formula & case & functional & remark & result \\
\hline
the aqueous cleavage of the Si-O bond of SiF3-OSiF3 (a cluster model of SiO2) by water (helped by H3PO4) & 3 further explicit waters, etchant at 1 mol/L, associative path & ωB97M-V/SMD//B3LYP-D4 & this method missed its lab check & electronic energy of the pre-reaction complex with respect to the separated reactants -33.7 kJ/mol; E_el(TS1, Si-O formation) − E_el(separated reactants) -30.3 kJ/mol; electronic energy of the first intermediate (adduct) relative to the separated reactants -60.4 kJ/mol; ΔE(TS2, 2 H transfers) relative to separated reactants -50.7 kJ/mol; electronic energy ΔE of intermediate 2 (adduct) referenced to the free reactants -67.5 kJ/mol; TS3 electronic energy referenced to the free reactants (Si-O bond-breaking and H-transfer step) -31.8 kJ/mol \\
the aqueous cleavage of the Sn-O bond of Sn(OH)F2-OSn(OH)3 (a cluster model of SnO2) by HCl & 3 further explicit waters, etchant at 1 mol/L, its parts already together, a path on which the metal first binds the new group & ωB97M-V/SMD//B3LYP-D4 & this method missed its lab check; includes the metal's uptake of water; the metal may hold too few waters; forms with a further bridge, which can be much lower, were left out & electronic energy of the pre-reaction complex with respect to the separated reactants -196.3 kJ/mol; E_el(TS1, Sn-Cl formation) − E_el(separated reactants) -180.4 kJ/mol; ΔE_el of the intermediate vs. separated reactants (scissile bond intact, new non-aqua ligand on the metal) -253.0 kJ/mol; TS2 electronic energy (Sn-O bond breaks, vs. free reactants) -196.0 kJ/mol; ΔE_el(separated reactants → product complex) -218.7 kJ/mol \\
the aqueous cleavage of the Si-N bond of SiF3-NHSiH3 (a cluster model of silicon nitride) by F⁻ & 4 further explicit waters, etchant at 1 mol/L, associative path & ωB97M-V/SMD//B3LYP-D4 & this method missed its lab check & electronic energy of the pre-reaction complex with respect to the separated reactants -36.4 kJ/mol; E_el(TS1, Si-F formation) − E_el(separated reactants) -34.7 kJ/mol; electronic energy of the first intermediate (adduct) relative to the separated reactants -107.5 kJ/mol; electronic energy of the second transition state (formation of the Si–O bond) with respect to the isolated reactants -71.2 kJ/mol; electronic energy ΔE of intermediate 2 (adduct) referenced to the free reactants -84.8 kJ/mol; third transition-state electronic energy for 2 hydrogen transfers, referenced to infinitely separated reactants -62.0 kJ/mol \\
attack of two HF on the Si-C bond of SiF3-CH2SiH3 (cluster model for SiC or SiCO) in water & 3 extra explicit H2O, [preassociated etchant] = 1 M, associative mechanism & ωB97M-V/SMD//B3LYP-D4 & this method missed its lab check & electronic energy of the pre-reaction complex with respect to the separated reactants -24.0 kJ/mol; ΔE_elec of TS1 (Si–F formation, H transfer) vs. separated reactants -15.1 kJ/mol; ΔE_elec of the intermediate (adduct) vs. separated reactants -36.1 kJ/mol; electronic energy of the second transition state relative to the separated reactants (Si-F forms, Si-C breaks and H transfer) 77.7 kJ/mol; ΔE_el(separated reactants → product complex) -144.7 kJ/mol \\
B(OH)2-OSi(OH)3 + HF2⁻ reaction in water (B–O cleavage, borosilicate glass cluster model) & cluster-continuum, 1 added explicit waters, etchant at 1 M, addition–elimination via an adduct & ωB97M-V/SMD//B3LYP-D4 & this method missed its lab check; with so few waters the separated reactants lie too high, so the etchant seems too reactive & electronic energy of the pre-reaction complex with respect to the separated reactants -60.5 kJ/mol; ΔE_elec of TS1 (B–F formation, H transfer) vs. separated reactants -30.5 kJ/mol; ΔE_elec of the intermediate (adduct) vs. separated reactants -65.5 kJ/mol; electronic energy of the second transition state (B–O bond breaking with hydrogen transfer) with respect to the isolated reactants -18.1 kJ/mol; ΔE_el(separated reactants → product complex) -90.1 kJ/mol \\
the aqueous cleavage of the Ti-N bond of Ti(OH)3-NHTi(OH)3 (a cluster model of the oxidised surface of a nitride of Ti) by H2PO4⁻ & 3 further explicit waters, etchant at 1 mol/L, a path on which the metal first binds the new group & ωB97M-V/SMD//B3LYP-D4 & this method missed its lab check; includes the metal's uptake of water; the metal may hold too few waters; forms with a further bridge, which can be much lower, were left out & electronic energy of the pre-reaction complex with respect to the separated reactants -114.6 kJ/mol; E_el(TS1, Ti-O formation) − E_el(separated reactants) -104.4 kJ/mol; relative electronic energy of IM1 with the bond uncleaved and a new non-water group on the metal center (separated reactants as zero) -155.6 kJ/mol; electronic energy of the second transition state (formation of the Ti–O bond) with respect to the isolated reactants -101.5 kJ/mol; ΔE_elec (separated reactants → Int2, bond intact, new metal-bound group other than H2O) -141.9 kJ/mol; TS3 electronic energy (Ti-N bond breaks, vs. free reactants) -100.5 kJ/mol \\
F⁻-mediated aqueous cleavage, with NH4⁺, of the Si-Si bond of SiF2-Si on a cage edge, in a ten-atom silicon cluster model capped with H mimicking a (100) face & 3 extra explicit H2O, [preassociated etchant] = 1 M, associative mechanism & ωB97M-V/SMD//B3LYP-D4 & this method missed its lab check & electronic energy of the pre-reaction complex with respect to the separated reactants -51.9 kJ/mol; E_el(TS1, Si-F formation) − E_el(separated reactants) -53.1 kJ/mol; electronic energy of the first intermediate (adduct) relative to the separated reactants -81.7 kJ/mol; electronic energy ΔE of intermediate 2 (after bond scission, with a new group bound to the centre) referenced to the free reactants -28.6 kJ/mol; E_el(TS3, Si–O forming) − E_el(separated reactants) -34.4 kJ/mol; ΔE(INT3) from separated reactants, cleaved bond and new group on the center -41.0 kJ/mol \\
aqueous HF–H3O⁺ etching of the Si-O bond of SiF2-O in the ring cluster SiF2O(SiH2O) (model of strained SiO2) & 3 extra explicit H2O, [preassociated etchant] = 1 M, associative mechanism & ωB97M-V/SMD//B3LYP-D4 & this method missed its lab check & electronic energy of the pre-reaction complex with respect to the separated reactants -21.7 kJ/mol; ΔE_elec of TS1 (Si–F formation, H transfer) vs. separated reactants -18.5 kJ/mol; ΔE_elec of the intermediate (adduct) vs. separated reactants -99.0 kJ/mol; electronic energy of the second transition state (Si–O bond breaking with hydrogen transfer) with respect to the isolated reactants -98.1 kJ/mol; ΔE_el(separated reactants → product complex) -159.5 kJ/mol \\
Ge–Si bond cleavage in Ge(SiH3)2(OH)-SiH3 (SiGe cluster model) by HF2⁻ and NH4⁺ in aqueous solution & 3 extra explicit H2O, [preassociated etchant] = 1 M, direct route, no adduct & ωB97M-V/SMD//B3LYP-D4 & this method missed its lab check & electronic energy of the pre-reaction complex with respect to the separated reactants -32.3 kJ/mol; electronic energy of the reaction intermediate (bond broken, new group bound to the centre) relative to the isolated reactants 98.2 kJ/mol; ΔE(TS2, 2 H transfers) relative to separated reactants 107.5 kJ/mol; ΔE_el(separated reactants → product complex) -66.8 kJ/mol \\
the aqueous cleavage of the Ta-O bond of TaO(OH)2-OTaO(OH)2 (a cluster model of Ta2O5) by H3PO4 & 6 further explicit waters, etchant at 1 mol/L, a path on which the metal first binds the new group & ωB97M-V/SMD//B3LYP-D4 & this method missed its lab check; includes the metal's uptake of water; the metal may hold too few waters; forms with a further bridge, which can be much lower, were left out & electronic energy of the pre-reaction complex with respect to the separated reactants -211.6 kJ/mol; E_el(TS1, Ta-O formation) − E_el(separated reactants) -173.2 kJ/mol; relative electronic energy of IM1 with the bond uncleaved and a new non-water group on the metal center (separated reactants as zero) -224.9 kJ/mol; ΔE(TS2, H transfer) relative to separated reactants -194.3 kJ/mol; ΔE_elec (separated reactants → Int2, bond intact, new metal-bound group other than H2O) -207.0 kJ/mol; ΔE(TS3, H transfer) relative to isolated reactants -169.2 kJ/mol \\
oxalic-acid wet-etch step cleaving the Ti-O bond of Ti(OH)3-OTi(OH)3, a cluster representing TiO2, in water & explicit solvation by 3 further H2O, 1 mol dm⁻³ etchant, mechanism in which the metal first coordinates the new ligand & ωB97M-V/SMD//B3LYP-D4 & this method missed its lab check; includes the metal's uptake of water; the metal may hold too few waters; forms with a further bridge, which can be much lower, were left out & electronic energy of the pre-reaction complex with respect to the separated reactants -106.3 kJ/mol; E_el(TS1, Ti-O formation) − E_el(separated reactants) -73.6 kJ/mol; relative electronic energy of IM1 with the bond uncleaved and a new non-water group on the metal center (separated reactants as zero) -121.7 kJ/mol; ΔE_elec (separated reactants → Int2, bond intact, new metal-bound group other than H2O) -167.2 kJ/mol; TS3 electronic energy (Ti-O bond breaks, vs. free reactants) -117.3 kJ/mol; ΔE_el(separated reactants → product complex) -151.8 kJ/mol \\
Si–P bond cleavage of the SiF3–PH2 cluster (P-doped Si model) by HF2⁻ in water & 1 M etchant, 3 more waters treated explicitly, associative channel & ωB97M-V/SMD//B3LYP-D4 & this method missed its lab check & electronic energy of the pre-reaction complex with respect to the separated reactants -16.7 kJ/mol; electronic energy of the first intermediate (adduct) relative to the separated reactants -82.8 kJ/mol; SCF energy of TS2 relative to the separated reactants, Si-F bond making with H transfer -59.7 kJ/mol; electronic energy ΔE of intermediate 2 (adduct) referenced to the free reactants -87.0 kJ/mol; third transition-state electronic energy for 2 hydrogen transfers, referenced to infinitely separated reactants -71.6 kJ/mol; ΔE(IM3, adduct) relative to separated reactants -158.6 kJ/mol \\
the aqueous cleavage of the Si-H bond of SiH(OH)2-H by F⁻ & 3 further explicit waters, etchant at 1 mol/L, associative path & ωB97M-V/SMD//B3LYP-D4 & this method missed its lab check & electronic energy of the pre-reaction complex with respect to the separated reactants -55.4 kJ/mol; E_el(TS1, Si-F formation) − E_el(separated reactants) -26.4 kJ/mol; electronic energy of the first intermediate (adduct) relative to the separated reactants -42.7 kJ/mol; TS2 electronic energy (Si-H bond breaks, vs. free reactants) 9.6 kJ/mol; electronic energy ΔE of intermediate 2 (after bond scission, with a new group bound to the centre) referenced to the free reactants -9.0 kJ/mol; ΔE(TS3, H transfer) relative to isolated reactants -7.1 kJ/mol \\
aqueous cleavage of the Ti-N bond of Ti(OH)3-NHTi(OH)3 (a cluster model of the oxidised surface of a nitride of Ti) by oxalic acid & explicit solvation by 3 further H2O, 1 mol dm⁻³ etchant, mechanism in which the metal first coordinates the new ligand & ωB97M-V/SMD//B3LYP-D4 & this method missed its lab check; includes the metal's uptake of water; the metal may hold too few waters; forms with a further bridge, which can be much lower, were left out & electronic energy of the pre-reaction complex with respect to the separated reactants -147.2 kJ/mol; E_el(TS1, Ti-O formation) − E_el(separated reactants) -127.6 kJ/mol; relative electronic energy of IM1 with the bond uncleaved and a new non-water group on the metal center (separated reactants as zero) -154.8 kJ/mol; electronic energy of the second transition state (formation of the Ti–O bond) with respect to the isolated reactants -120.2 kJ/mol; TS3 electronic energy (Ti-N bond breaks, vs. free reactants) -137.4 kJ/mol \\
Si–O bond scission in SiF3-OSiH3, a molecular model of SiO2, via acidic hydrolysis with H3O⁺ in water & 1 M etchant, 4 more waters treated explicitly, associative channel & ωB97M-V/SMD//B3LYP-D4 & this method missed its lab check; probably too high, as the hydronium must stay beside the bond & electronic energy of the pre-reaction complex with respect to the separated reactants -27.8 kJ/mol; E_el(TS1, Si-O formation) − E_el(separated reactants) -22.6 kJ/mol; electronic energy of the first intermediate (adduct) relative to the separated reactants -35.9 kJ/mol; ΔE(TS2, 2 H transfers) relative to separated reactants 6.0 kJ/mol; electronic energy ΔE of intermediate 2 (adduct) referenced to the free reactants -19.4 kJ/mol; TS3 electronic energy (Si-O bond breaks, vs. free reactants) -14.3 kJ/mol \\
aqueous cleavage of the Si-Si bond of SiH2(NH2)-SiH3 (a cluster model of silicon-rich nitride) by F⁻ & 1 M etchant, 3 more waters treated explicitly, associative channel & ωB97M-V/SMD//B3LYP-D4 & this method missed its lab check & electronic energy of the pre-reaction complex with respect to the separated reactants -30.4 kJ/mol; E_el(TS1, Si-F formation) − E_el(separated reactants) -17.1 kJ/mol; electronic energy of the first intermediate (adduct) relative to the separated reactants -34.7 kJ/mol; ΔE(TS2, H transfer) relative to separated reactants -13.3 kJ/mol; electronic energy ΔE of intermediate 2 (adduct) referenced to the free reactants -28.4 kJ/mol; E_el(TS3, Si–O forming) − E_el(separated reactants) -6.4 kJ/mol \\
Si-H bond scission in Si(SiH3)F2-H by F⁻ and NH4⁺ in aqueous solution (model of silicon) & 3 extra explicit H2O, [preassociated etchant] = 1 M, associative mechanism & ωB97M-V/SMD//B3LYP-D4 & this method missed its lab check & electronic energy of the pre-reaction complex with respect to the separated reactants -32.0 kJ/mol; electronic energy of the first transition state relative to the separated reactants (Si-F forms and Si-O forms) -11.1 kJ/mol; ΔE_elec of the intermediate (adduct) vs. separated reactants -47.6 kJ/mol; electronic energy of the second transition state relative to the separated reactants (Si-H breaks and 3 H transfers) 12.3 kJ/mol; ΔE_el(separated reactants → product complex) -145.4 kJ/mol \\
Si-N bond breaking by H2O (H3PO4-assisted, aqueous, Si3N4 cluster model Si(OH)3-NHSi(NH2)3) & 1 M etchant, 3 more waters treated explicitly, associative channel & ωB97M-V/SMD//B3LYP-D4 & this method missed its lab check & electronic energy of the pre-reaction complex with respect to the separated reactants -99.3 kJ/mol; E_el(TS1, Si-O formation) − E_el(separated reactants) -48.6 kJ/mol; electronic energy of the first intermediate (adduct) relative to the separated reactants -54.7 kJ/mol; ΔE(TS2, H transfer) relative to separated reactants -30.7 kJ/mol; electronic energy ΔE of intermediate 2 (adduct) referenced to the free reactants -30.4 kJ/mol; ΔE(TS3, H transfer) relative to isolated reactants -26.6 kJ/mol \\
aqueous-phase rupture of the Hf–N linkage in HfF3-NH2, a molecular model of surface-oxidised hafnium nitride, by water alone & hydrolysis in pure H₂O, 3 explicit waters in addition to the reactants & ωB97M-V/SMD//B3LYP-D4 & this method missed its lab check; includes the metal's uptake of water; the metal may hold too few waters & electronic energy of the pre-reaction complex with respect to the separated reactants -211.5 kJ/mol; ΔE_elec(TS, Hf–N cleavage) vs. separated reactants -172.9 kJ/mol; ΔE_el(separated reactants → product complex) -218.5 kJ/mol \\
Zr–O bond scission in Zr(OH)3-OZr(OH)3, a molecular model of ZrO2, via acidic hydrolysis with H3O⁺ in water & 2 additional explicit water molecules, 1 M etchant, hydrolysis & ωB97M-V/SMD//B3LYP-D4 & this method missed its lab check; includes the metal's uptake of water; the metal may hold too few waters; forms with a further bridge, which can be much lower, were left out & electronic energy of the pre-reaction complex with respect to the separated reactants -159.1 kJ/mol; ΔE_elec(TS, Zr–O cleavage) vs. separated reactants -112.1 kJ/mol; ΔE_el(separated reactants → product complex) -117.8 kJ/mol \\
aqueous Si–Si bond cleavage in SiH(SiH3)(OH)-SiH3 (a cluster model of silicon) by H2O with the assistance of NH3 & 1 M etchant, 3 more waters treated explicitly, associative channel & ωB97M-V/SMD//B3LYP-D4 & this method missed its lab check & electronic energy of the pre-reaction complex with respect to the separated reactants -43.6 kJ/mol; ΔE_elec of TS1 (Si–O formation, H transfer) vs. separated reactants -5.3 kJ/mol; electronic energy of the first intermediate (adduct) relative to the separated reactants -22.7 kJ/mol; TS2 electronic energy referenced to the free reactants (Si-Si bond-breaking step) -16.3 kJ/mol; electronic energy ΔE of intermediate 2 (after bond scission, with a new group bound to the centre) referenced to the free reactants -34.5 kJ/mol; ΔE(TS3, H transfer) relative to isolated reactants -20.8 kJ/mol \\
breaking of the Sn-O bond in a cluster model of SnO2, Sn(OH)3-OSn(OH)3, on reaction with HF in the aqueous phase & explicit solvation by 6 further H2O, 1 mol dm⁻³ etchant, mechanism in which the metal first coordinates the new ligand & ωB97M-V/SMD//B3LYP-D4 & this method missed its lab check; includes the metal's uptake of water; the metal may hold too few waters; forms with a further bridge, which can be much lower, were left out & electronic energy of the pre-reaction complex with respect to the separated reactants -210.4 kJ/mol; electronic energy of the first transition state (Sn–F bond formation with 2 hydrogen transfers) with respect to the isolated reactants -161.7 kJ/mol; relative electronic energy of IM1 with the bond uncleaved and a new non-water group on the metal center (separated reactants as zero) -237.8 kJ/mol; ΔE(TS2, 2 H transfers) relative to separated reactants -184.3 kJ/mol; ΔE_elec (separated reactants → Int2, bond intact, new metal-bound group other than H2O) -187.4 kJ/mol; ΔE_el(separated reactants → product complex) -205.1 kJ/mol \\
oxidative attack of H2O2 on the Si–Si bond of SiH(SiH3)2–SiH3 (a cluster representing silicon) in water & etchant 1 mol dm⁻³, 1 additional explicit solvent water, stepwise oxidation & ωB97M-V/SMD//B3LYP-D4 & this method missed its lab check & electronic energy of the pre-reaction complex with respect to the separated reactants -18.8 kJ/mol; E_el(TS1, Si-O formation) − E_el(separated reactants) 82.5 kJ/mol; bond-intact intermediate electronic energy relative to separated reactants 79.4 kJ/mol; electronic energy of the second transition state relative to the separated reactants (Si-O forms, Si-Si breaks and O-O breaks) 84.4 kJ/mol; ΔE_el(separated reactants → product complex) -503.5 kJ/mol \\
solution-phase oxidation by HO2⁻ of the Si–Si linkage in SiH2(SiH3)–SiH3 (a cluster mimicking silicon, with water as solvent) & etchant 1 mol dm⁻³, 1 additional explicit solvent water, stepwise oxidation & ωB97M-V/SMD//B3LYP-D4 & this method missed its lab check; with so few waters the separated reactants lie too high, so the etchant seems too reactive & electronic energy of the pre-reaction complex with respect to the separated reactants -26.9 kJ/mol; E_el(TS1, Si-O formation) − E_el(separated reactants) -26.9 kJ/mol; bond-intact intermediate electronic energy relative to separated reactants -47.3 kJ/mol; electronic energy of the second transition state relative to the separated reactants (Si-O forms, Si-Si breaks and O-O breaks) -10.3 kJ/mol; ΔE_el(separated reactants → product complex) -552.5 kJ/mol \\
Ge–O bond cleavage of the Ge(GeH3)3–OGeH3 cluster (native GeOx model) by HF2⁻ in water & 1 M etchant, 3 more waters treated explicitly, associative channel & ωB97M-V/SMD//B3LYP-D4 & this method missed its lab check & electronic energy of the pre-reaction complex with respect to the separated reactants -40.2 kJ/mol; ΔE_elec of the intermediate (adduct) vs. separated reactants -24.5 kJ/mol; electronic energy of the second transition state relative to the separated reactants (Ge-F forms, Ge-O breaks and H transfer) -1.7 kJ/mol; ΔE_el(separated reactants → product complex) -53.4 kJ/mol \\
solution-phase oxidation by ClO⁻ of the Si–Si linkage in SiH(SiH3)F–SiH3 (a cluster mimicking silicon, with water as solvent) & 3 additional explicit water molecules, 1 M etchant, stepwise oxidation & ωB97M-V/SMD//B3LYP-D4 & this method missed its lab check & electronic energy of the pre-reaction complex with respect to the separated reactants -39.4 kJ/mol; ΔE_elec of the intermediate (adduct) vs. separated reactants -74.2 kJ/mol; electronic energy of the second transition state relative to the separated reactants (Si-O forms, Si-Si breaks and O-Cl breaks) -34.8 kJ/mol; ΔE_el(separated reactants → product complex) -570.2 kJ/mol \\
OH⁻ attack on the Si-O bond of Si(OH)3-OH in water & 1 M etchant, 6 more waters treated explicitly, associative channel & ωB97M-V/SMD//B3LYP-D4 & this method missed its lab check & electronic energy of the pre-reaction complex with respect to the separated reactants -87.5 kJ/mol; ΔE_elec of TS1 (Si–O formation, H transfer) vs. separated reactants -34.8 kJ/mol; ΔE_elec of the intermediate (adduct) vs. separated reactants -71.6 kJ/mol; electronic energy of the second transition state (Si–O bond breaking with hydrogen transfer) with respect to the isolated reactants -34.8 kJ/mol; ΔE_el(separated reactants → product complex) -87.6 kJ/mol \\
cleavage of the Ge–O bond by aqueous F⁻ in the Ge(OH)3-OGe(OH)3 cluster model of GeO2 & cluster-continuum, 1 added explicit waters, etchant at 1 M, addition–elimination via an adduct & ωB97M-V/SMD//B3LYP-D4 & this method missed its lab check; with so few waters the separated reactants lie too high, so the etchant seems too reactive & electronic energy of the pre-reaction complex with respect to the separated reactants -96.5 kJ/mol; E_el(TS1, Ge-F formation) − E_el(separated reactants) -87.6 kJ/mol; ΔE_elec of the intermediate (adduct) vs. separated reactants -107.3 kJ/mol; TS2 electronic energy (Ge-O bond breaks, vs. free reactants) -42.5 kJ/mol; ΔE_el(separated reactants → product complex) -104.1 kJ/mol \\